reaction MeCpH* → (MeCp)* + H* on Ir(211), MeCpH: 1-methylcyclopentadiene / harmonic transition-state theory on optB88-vdW//rev-vdW-DF2 (remark: the same calculation in rev-vdW-DF2 missed its lab check on barriers) / log10 of the forward rate coefficient in s⁻¹ at 200 °C: 5.5 / log10 of the forward rate coefficient in s⁻¹ at 300 °C: 6.8 / log10 of the forward rate coefficient in s⁻¹ at 400 °C: 7.7 / log10 of the reverse rate constant in s⁻¹ at 300 °C, per site at unit coverages: 3.8 / log10 of the reactive sticking coefficient at 300 °C: 0.0
CH2CCH(ads) → CHCCH(ads) + H(ads) on the Ru(10-11) surface / harmonic transition-state theory on r2SCAN+rVV10//rev-vdW-DF2 (remark: the same calculation in rev-vdW-DF2 missed its lab check on barriers) / log10 of the forward rate coefficient in s⁻¹ at 200 °C: 10.2 / log10 of the forward rate coefficient in s⁻¹ at 300 °C: 10.7 / log10 of the forward rate coefficient in s⁻¹ at 400 °C: 11.1 / log10 of the reverse rate constant in s⁻¹ at 300 °C, per site at unit coverages: 5.1
*MoO2Br2 → *MoO2Br + *Br on NH*-precovered Mo(110), 7.1 NH* nm⁻², slab cell with a surface area of 1.12 nm² / harmonic transition-state theory on r2SCAN+rVV10//rev-vdW-DF2 (remark: the same calculation in rev-vdW-DF2 missed its lab check on clean surfaces' barriers; the layer rearranges into a higher form than its reference, and a lower one may exist; the layer has a lower arrangement that the search missed; the search may have missed a lower arrangement of the layer; may be too fast, as any rise to the separated fragments isn't counted) / log10 of the forward rate coefficient in s⁻¹ at 200 °C: 6.2 / log10 of the forward rate coefficient in s⁻¹ at 300 °C: 7.3 / log10 of the forward rate coefficient in s⁻¹ at 400 °C: 8.1
the reaction BHCl2* → BCl2* + H* on Rh(211) / harmonic transition-state theory on r2SCAN+rVV10//rev-vdW-DF2 (remark: the same calculation in rev-vdW-DF2 missed its lab check on barriers; the slab's lower magnetic state isn't used) / log10 of the forward rate coefficient in s⁻¹ at 200 °C: 12.5 / log10 of the forward rate coefficient in s⁻¹ at 300 °C: 12.7 / log10 of the forward rate coefficient in s⁻¹ at 400 °C: 12.8 / log10 of the reverse rate constant in s⁻¹ at 300 °C, per site at unit coverages: 9.1 / log10 of the reactive sticking coefficient at 300 °C: 0.0
the reaction CHOH* → HCO* + H* on Ni/Si-terminated NiSi(010) (axes b < a < c) / harmonic transition-state theory on r2SCAN+rVV10//rev-vdW-DF2 (remark: the same calculation in rev-vdW-DF2 missed its lab check on barriers) / log10 of the forward rate coefficient in s⁻¹ at 200 °C: 8.3 / log10 of the forward rate coefficient in s⁻¹ at 300 °C: 9.1 / log10 of the forward rate coefficient in s⁻¹ at 400 °C: 9.8 / log10 of the reverse rate constant in s⁻¹ at 300 °C, per site at unit coverages: 0.4
dissociation of adsorbed SiIOCH(CH3)2 into adsorbed CH3CH(CH3)O and SiI on the Si-terminated C54 TiSi2(111) surface / harmonic transition-state theory on optB88-vdW//rev-vdW-DF2 (remark: the same calculation in rev-vdW-DF2 missed its lab check on barriers) / log10 of the forward rate coefficient in s⁻¹ at 200 °C: 4.4 / log10 of the forward rate coefficient in s⁻¹ at 300 °C: 5.7 / log10 of the forward rate coefficient in s⁻¹ at 400 °C: 6.6 / log10 of the reverse rate constant in s⁻¹ at 300 °C, per site at unit coverages: 8.3